HLE17 run on hexagonal AlIn5N5As in P-6m2, hexagonal finished: reflectance at 589 nm = 31.07 %, index of refraction n for 589 nm light = 3.260, extinction coefficient κ (λ = 589 nm) = 0.876, index of refraction n for 193 nm light = 1.866, extinction coefficient κ (λ = 193 nm) = 1.864
DFT-r2SCAN run on rhombohedral CuNbSe3 in R-3, rhombohedral finished: reflectance at 589 nm = 43.12 %, extinction coefficient κ (λ = 589 nm) = 2.302, index of refraction n for 193 nm light = 1.852, extinction coefficient κ (λ = 193 nm) = 1.644